When the Σ13 (31-40)[0001] symmetric tilt grain boundary in hcp Zr is calculated with DFT-r2SCAN (remark: not checked against measurements; r2SCAN puts another bulk phase lower; the work of separation may be too high; may not be converged; may depend on the cell's size; the boundary is a wide layer), the work of separation is 3.26 J/m².
We ran LAK on r²SCAN geometries on an In atom (neighbours O at 2.09, 2.12, 2.14, 2.25, 2.31 and 2.40 Å; nearest metal Zn at 2.99 Å; 2.75 Å from the defect) at interstitial H (charge 0; as H on metal; nearest metals Zn at 1.7 Å, Zn at 1.9 Å, In at 2.7 Å, Ga at 2.9 Å and Ga at 3.1 Å) in amorphous InGaZnO4 (cooled at 270 K/ps) (remark: a learned potential made the glass; the structure isn't a minimum in HSE06; the isotropic part lacks core polarization; this form is never the stable one in HSE06) and found that its isotropic ¹¹⁵In hyperfine coupling is -65.7 MHz, its principal ¹¹⁵In hyperfine value (smallest in size) is -64.1 MHz, its principal ¹¹⁵In hyperfine value (middle in size) is -66.4 MHz and its principal ¹¹⁵In hyperfine value (largest in size) is -66.6 MHz.
When the reaction O-WCl4* + GeH4 → O-WHCl3* + GeH3Cl (ligand swap with a co-reactant; following O-H* + WCl5 → O-WCl4* + HCl; the grafted W is bonded to one O and one OH of the surface) on SiO₂(101) surface (α-cristobalite) bearing 4.9 OH/nm² as single silanols (1.63 nm² cell) is calculated with transition-state theory on rev-vdW-DF2//r²SCAN+rVV10 (remark: not checked against measurements), the log10 of the rate of crossing the barrier in s⁻¹ (from the gas at 1 Torr, per free site, 100 °C) is -6.8, the log10 of the rate of crossing the barrier in s⁻¹ (from the gas at 1 Torr, per free site, 200 °C) is -4.7, the log10 of the rate of crossing the barrier in s⁻¹ (from the gas at 1 Torr, per free site, 300 °C) is -3.3, the log10 of the rate of crossing the barrier in s⁻¹ (from the gas at 1 Torr, per free site, 400 °C) is -2.3, the log10 of the rate constant of crossing the barrier in s⁻¹ (from the adsorbed state, 100 °C) is -0.2 and the log10 of the rate constant of crossing the barrier in s⁻¹ (from the adsorbed state, 200 °C) is 2.5.
We ran r²SCAN + one-dimensional multiphonon theory with HSE06 coupling on an interstitial Pt atom in β-trisilicon tetranitride [No. 176] (net spin 0 μB at charge 0 and 1 μB at charge -1) (remark: one charge is never the lowest (negative U); such values missed their lab check badly, and real capture can be far faster) and found that its direct multiphonon capture cross-section at 300 K (electron capture at charge 0) is 4.6e-16 cm².
We ran rev-vdW-DF2 on SiH₂ adspecies on the Si termination of TaSi₂(101̄2) and found that its net Bader charge on the adsorbate is -0.34 e, its work function change on adsorption (one adsorbate per 1.53 nm²) is -0.07 eV and its highest harmonic wavenumber of the adsorbate is 2126 cm-1.
We ran r²SCAN+rVV10//rev-vdW-DF2 on CCH₂CH₂CCCH₂CHC(a) → CCH₂CH₂C(a) + CCH₂CHC(a) on the iridium (211) surface (remark: not checked against measurements) and found that its reaction energy (each species adsorbed separately) is -0.43 eV.
When stepped Ru(101̄5) with one Ru atom at a depth of 3.9 Å replaced by In is calculated with r²SCAN+rVV10 on rescaled rev-vdW-DF2 geometries (remark: the same calculation in rev-vdW-DF2 missed its lab check on pure metals), the substitution energy (In taken from gaseous InH3 minus 3/2 H2, Ru returned to solid Ru) is -1.26 eV.
We ran scalar-relativistic CCSD(T) on an isolated neutral Cr–Ru atom pair (lowest electronic state found, head-on collision, by centre-of-mass energy) (remark: not checked against measurements) and found that its distance of closest approach (at 100 eV) is 0.998 Å, its distance of closest approach (at 300 eV) is 0.797 Å, its distance of closest approach (at 1000 eV) is 0.595 Å and its distance of closest approach (at 3000 eV) is 0.4132 Å.
We ran LDA on PBEsol geometries on randomly placed C vacancies in TiC [Fm-3m] (2.9 per 100 lattice sites, or 6% of the C sites) and found that its density of states at the Fermi level is 0.17 states/(eV atom).
When cubic Al₃Zr (zirconium trialuminide) [No. 221] is calculated with RPBE + defect scattering theory (remark: not checked against measurements; this defect holds the excess only above a site fraction of about 8e-04 at 400 °C), the residual resistivity per at.% of excess Zr (dilute limit, with Zr on Al's site as the compensating defect) is 18.3 μΩ cm.
We ran CCSD(T)//PBE0-D3(BJ) on the gas-phase reaction Ga(nPr)Cl2 → GaCl2 + nPr (remark: not checked against measurements) and found that its bond dissociation enthalpy at 298 K is 310.6 kJ/mol.
We ran DD-PBE0 on HSE06 geometries on an interstitial Zr atom in diamond cubic elemental silicon (charge 0, spin 1, about C3v symmetry, nucleus: Si with 4 Si at 2.33 to 2.49 Å and 1 Zr at 2.82 Å, 2.82 Å from the atom with the most spin, mean of 3 alike) (remark: the ground state is unsure; not fully relaxed; the isotropic part lacks core polarization) and found that its isotropic ²⁹Si hyperfine coupling a is 2.20 MHz and its axial ²⁹Si hyperfine coupling b (A∥ = a + 2b) is -2.01 MHz.
When gaseous CH3C(CH3)NCCH (10 Pa in 100 Pa of N2) is calculated with unimolecular rate theory on r²SCAN-D4//PBE0-D3(BJ) (remark: the same calculation in ωB97M-V missed its lab check on main-group rates; faster routes may be missing), the log10 of an upper bound on the total one-step unimolecular decomposition rate in s⁻¹ (100 °C) is -30.1, the log10 of an upper bound on the total one-step unimolecular decomposition rate in s⁻¹ (200 °C) is -20.2, the log10 of an upper bound on the total one-step unimolecular decomposition rate in s⁻¹ (300 °C) is -13.5, the log10 of an upper bound on the total one-step unimolecular decomposition rate in s⁻¹ (400 °C) is -8.8 and the temperature at which an upper bound on the total one-step unimolecular decomposition rate reaches 0.01 s⁻¹ is 620 °C.
When Pd5HgSe [P4/mmm] (r2SCAN structure) is calculated with r²SCAN + spin-orbit coupling + Boltzmann transport with a constant mean free path (remark: not checked against measurements), the transverse orbital magnetoresistance Δρ/ρ (averaged over three axes, with field times mean free path at 100 T nm) is 2.3 %, the transverse orbital magnetoresistance Δρ/ρ (averaged over three axes, with field times mean free path at 1000 T nm) is 49 %, the longitudinal orbital magnetoresistance Δρ/ρ (averaged over three axes, with field times mean free path at 100 T nm) is 0.54 % and the longitudinal orbital magnetoresistance Δρ/ρ (averaged over three axes, with field times mean free path at 1000 T nm) is 16 %.
We ran LAK on r²SCAN geometries on a Ga atom (bonded to 4 O; 3.69 Å from the defect) at interstitial H (charge +1; as a hydroxyl; nearest metals Zn at 2.3 Å, Zn at 2.6 Å, Zn at 2.6 Å, In at 2.7 Å and In at 2.8 Å) in amorphous In-Ga-Zn oxide (In:Ga:Zn = 1:1:2) (remark: such values missed their lab check; a learned potential made the glass) and found that its quadrupole coupling C_Q of ⁷¹Ga is 13.2 MHz.
We ran DFT-r2SCAN on silicon substituted for titanium at the coherent interface between C54-phase TiSi₂(001) and oxygen-terminated alpha-quartz SiO₂(0001) (one antisite atom per 0.59 nm², matched at 1:1 surface cells, rotated by 0.1°, SiO2 strained by -2.9% and -3.4%, with a the shortest axis and c the longest) (remark: this method missed its lab check; an idealized interface, with no sites tried inside the SiO2; the host has moments that may be an artifact; the conductor would break within itself first; the fracture surfaces are metastable; the bare oxygen-rich face may have a lower form) and found that its Rice-Wang change in the work of separation per antisite atom (negative if embrittling) (antisite atom on the TiSi2 fracture surface) is -1.52 eV and its change in the work of separation per area (antisite atom on the TiSi2 fracture surface) is -0.41 J/m².
When the Al-rich antiphase boundary on (1 1 1) with displacement vector 1/2[1 -1 1] in CsCl-type OsAl is calculated with PBEsol + Landauer transport (remark: the same calculation in r2SCAN missed its lab check on pure metals' clean boundaries), the specific resistance is 1.25 fΩ m², the mean electron reflection probability is 63.5 % and the Landauer conductance per area is 0.5097 ×10¹⁵ S/m².
We ran ωB97X-D3(BJ) on ZnCl₂ + CH₃ → ZnCl + CH₃Cl (abstraction, gas phase) and found that its reaction entropy at 298 K and 1 bar is 8.8 J/(mol K) and its zero-point contribution to the reaction enthalpy is 17.7 kJ/mol.
When tetragonal P42/nmc Hf₀.₅Zr₀.₅O₂ with Ca substituting 3.12% of the cation sites and charge-compensating vacancies on 1.56% of the O sites (clamped to the polar phase's (111) plane at -2% biaxial strain, in its own lowest orientation, one quasi-random Zr16Hf15CaO63 cell) is calculated with r²SCAN+rVV10 (remark: not checked against measurements; the tetragonal cell is distorted, and is tetragonal only on average), the mean optical permittivity is 4.86.
We ran rev-vdW-DF2 on the reaction TaBr* → Ta* + Br* on N-terminated ε-TaN(10-11) (remark: this method puts whole depositions too far uphill) and found that its reaction energy (each species adsorbed separately) is 0.40 eV.
When interstitial H in amorphous In-Ga-O with an In/Ga atomic ratio of 1/2 is calculated with DFT-r2SCAN (remark: a learned potential made the glass; not checked against measurements; in r2SCAN it would probably ionise first at some sites), the standard deviation over sites of the lowest single-hop barrier (charge -1, H moves among the metals) is 0.35 eV.
We ran rev-vdW-DF2 on the elementary step MoNF* → MoF* + N* over Mo/N-terminated β-Mo₂N(001) (remark: this method puts whole depositions too far uphill) and found that its reaction energy (each species adsorbed separately) is 0.24 eV.
We ran DFT-HSE06 on F on N's site in wurtzite GaN [P63mc] (charge +1, spin 1/2, about Cs symmetry, nucleus: Ga with 3 N at 1.95 Å, with the most spin) (remark: this charge is never the stable one) and found that its quadrupole coupling eQVzz/h of ⁶⁹Ga is 30.5 MHz, its field-gradient asymmetry η is 0.03, its net spin on the atom (in its Voronoi cell) is 0.360 electrons, its net s spin on the atom (in its PAW sphere) is 0.092 electrons, its net p spin on the atom (in its PAW sphere) is 0.134 electrons and its net d spin on the atom (in its PAW sphere) is 0.004 electrons.
We ran r²SCAN (VASP) on Ag-site Mg at the (111) ISF in cubic Ag (elemental silver) [No. 225] and found that its relaxation volume (far from the fault) is 0.8 Å³.